Compound  Space group  System  Functional  Vacuum work function [eV]
MgPtAl  Pnma, No. 62  (101) surface, MgPt-terminated, with Mg beneath  r2SCAN  3.75
Mn13Si3  P4mm, No. 99  (001) surface, terminated by 4 Mn, with Mn2Si beneath  r2SCAN  4.10
full-Heusler ScPd2Pb  -  (100) surface, terminated by 2 Pd, with ScPb beneath  r2SCAN  4.51
Y5Pd2In4  Pbam  (110) surface, ending in In over Y  r2SCAN  3.34
Ca2Pt7AlP3  I-4m2  (101) surface, ending in Ca over Pt, Al, Pt, Ca and P  r2SCAN  3.21
Hf3Ti3NiSb2  P-62m, No. 189  (11-20) surface, terminated by 2 Ti, with NiSb2 beneath  r2SCAN  3.48
Y8CuAl3  P63mc, No. 186  (10-11) surface, Y-terminated, with 2 Y beneath  r2SCAN  3.28
LaMgNi4  F-43m  (110) surface, ending in LaMgNi2 over 2 Ni  r2SCAN  2.92
Co3Ni  Pm-3m, No. 221  (111) surface, Co3Ni-terminated, with Co3Ni beneath  r2SCAN  4.98
Ni3VTe2Se2  Cmm2, No. 35  (310) surface, terminated by Ni (out of Ni2V), with Se (out of TeSe), Te (out of TeSe) and Ni2V beneath  r2SCAN  4.93
C15 TaCo2  -  (100) surface, Ta-terminated, with 2 Co beneath  r2SCAN  4.05
TaZn2  P63/mmc, No. 194  (0001) surface, terminated by 3 Zn, with Ta beneath  r2SCAN  4.74